| Compound | Space group | System | Functional | Remark | Formation energy per atom [eV/atom] |
|---|---|---|---|---|---|
| barium lanthanum gold oxide (Ba2LaAu3O7) | No. 47 | - | BLYP | doubtful: it includes the strain energy of another functional's geometry | -1.7 |
| hafnium zirconium titanium oxide (HfZr2TiO8) | No. 38 | - | PBE | doubtful: it includes the strain energy of another functional's geometry | -3.3 |
| MgGe2SnTe5 | No. 156 | - | PBE | doubtful: it includes the strain energy of another functional's geometry | -0.2 |
| LiAu2 intermetallic | No. 164 | - | PBEsol+D3(BJ) | doubtful: it includes the strain energy of another functional's geometry | -0.3 |
| SnMgO2 | P4/nmm | - | MACE-MPA-0 (machine-learned potential) | doubtful: it includes the strain energy of another functional's geometry | -1.9 |
| NaMgBO3 | No. 15 | - | r²SCAN | - | -2.7 |
| Pt4GeSi3 | No. 6 | - | LAK | doubtful: it includes the strain energy of another functional's geometry | -0.5 |
| iron cobalt palladium boride (Fe2CoPdB2) | No. 28 | - | PET-OMat-S (machine-learned potential) | - | -0.1 |
| zirconium cobalt germanide (ZrCoGe) | No. 62 | - | PBE | - | -0.7 |
| PdCoPt3Ni3 intermetallic | No. 115 | - | r²SCAN | doubtful: it includes the strain energy of another functional's geometry | -0.1 |
| Ag7Cu5Sn3Sb | Pmm2 | - | PBE | - | 0.1 |
| scandium indium aluminum nitride (Sc2InAl2N5) | No. 160 | - | LDA | doubtful: it includes the strain energy of another functional's geometry | -1.5 |
| VHfCN | No. 119 | - | PBEsol | - | -1.1 |
| Na2Bi2Te3Se | No. 44 | - | LDA | - | -0.5 |
| SnGeSi2O8 | No. 35 | - | PBEsol | - | -2.2 |
| YSc2GaN4 | R-3m | R-3m order with 20% unlike pairs | PBEsol | doubtful: it includes the strain energy of another functional's geometry | -1.5 |
| PtAgCuGa intermetallic | No. 47 | - | SevenNet-l3i5 (machine-learned potential) | - | -0.2 |
| strontium aluminum silicide (SrAl2Si2) | No. 164 | - | optB86b-vdW | - | -0.3 |
| calcium hafnium cadmium carbide (Ca3Hf3Cd2C2) | No. 115 | - | PBEsol | - | -0.1 |
| indium gallium nitride (InGaN2) | No. 216 | - | vdW-DF-C09 | doubtful: it includes the strain energy of another functional's geometry | -0.4 |
| hafnium tantalum titanium oxide (HfTaTi2O8) | No. 115 | - | SevenNet-l3i5 (machine-learned potential) | - | -3.0 |
| PbSnSeTe | No. 160 | - | PET-OMat-S (machine-learned potential) | - | -0.4 |
| Bi2Sb2Se3Te3 | No. 8 | - | LDA | doubtful: it includes the strain energy of another functional's geometry | -0.2 |
| SnSi7C4Ge4 | P3m1 | - | PBEsol | - | 0.3 |
| NiAgCo2 intermetallic | No. 123 | - | rSCAN | doubtful: it includes the strain energy of another functional's geometry | 0.3 |
| calcium indium antimonide (Ca2InSb) | No. 38 | - | PET-OMAD-S (machine-learned potential) | - | -0.7 |
| strontium scandium tantalum oxide (Sr2ScTaO6) | No. 123 | - | PBE | - | -3.1 |
| La3Pt2 intermetallic | No. 148 | - | LAK | doubtful: it includes the strain energy of another functional's geometry | -1.1 |
| RuMoCN | P3m1 | - | MS2 | doubtful: it includes the strain energy of another functional's geometry | 0.1 |
| defect chalcopyrite HgGa2Se4 | I-4 | - | PW91 | - | -0.6 |
| indium gallium aluminum nitride (In3Ga2Al3N8) | No. 6 | - | LDA | doubtful: it includes the strain energy of another functional's geometry | -0.9 |
| MgHgO2 | P3m1 | - | PBE | - | -1.4 |